Calculated properties

DFT-LDA gives Fe2Au3Ge in P6_3/mmc (remark: doubtful: it includes the strain energy of another functional's geometry) a ΔEf of 0.5 eV per atom. DFT-LDA predicts that Be2Ge2P3Bi in C2 has a ΔEf of -0.1 eV per atom. mBEEF gives LaY2RhPd2Sn3 in Amm2 a ΔEf of -1.1 eV per atom. r2SCAN meta-GGA gives LaY5Bi6 in C2/m a ΔEf of -1.2 eV per atom. DFT (PBEsol) gives Cd2Pb3S3Se2 in Imm2 a ΔEf of -0.5 eV per atom. r2SCAN meta-GGA gives KAu2P in I-42d a ΔEf of -0.4 eV per atom. DFT-LDA gives Cs2CdSnTeSe3 in Cmm2 (remark: doubtful: it includes the strain energy of another functional's geometry) a ΔEf of -0.8 eV per atom. r2SCAN meta-GGA predicts that Ge6SiC in P3m1 has a ΔEf of 0.3 eV per atom. vdW-DF3-opt1 gives YPtP in P-6m2 a ΔEf of -1.4 eV per atom. DFT (PBEsol) gives Mg2Sc3AlO8 in R-3m a ΔEf of -3.3 eV per atom. r2SCAN meta-GGA gives LiBaSrO6At in F-43m a ΔEf of -2.0 eV per atom. r2SCAN meta-GGA predicts that MnFePd2Ni4 in Pmm2 has a ΔEf of -0.2 eV per atom. DFT-LDA predicts that HgPbZn2Te4 in C2/m (remark: doubtful: it includes the strain energy of another functional's geometry) has a ΔEf of -0.2 eV per atom. r2SCAN meta-GGA predicts that Pt2Co5Cu in Cmmm has a ΔEf of 0.0 eV per atom. HSE06 hybrid DFT predicts that Rh6PdPt in Cmmm has a ΔEf of 0.0 eV per atom. AM05 gives Pb2Zn3S2Se3 in Imm2 a ΔEf of -0.5 eV per atom.